| formula | system | theory | remark | result |
|---|---|---|---|---|
| hydroxylated wurtzite ZnO(0001) (5.6 bridging OH/nm²) | surface O atom (bonded to Zn, and to Si of the adsorbate; 0.1 Å above the adsorbate-free surface's top heavy atom) beside the adsorbed product of the step O-H* + SiH2Cl2 → O-SiH2Cl* + HCl, coverage 0.92 per nm² | r²SCAN+rVV10 | the slab has an unscreened polarization field; the product may have lower forms | O–Zn bond length 2.09 angstrom; d(O–Si_ads) 1.59 angstrom |
| InGaZnO4 (amorphous, 6.9 surface OH per nm²) | surface O atom (bonded to Zn and Ga, and to Si of the adsorbate; 0.4 Å below the adsorbate-free surface's top heavy atom) beside reacted SiHCl3 (split into Cl2HSi (on O) and Cl (on Ga)), coverage 0.86 per nm² | r²SCAN+rVV10 | one small patch, and a learned potential made the glass; the surface is metastable, as it has a lower form; other products may be lower | O–Zn bond length 1.95 angstrom; O–Ga bond length 2.09 angstrom; d(O–Si_ads) 1.60 angstrom |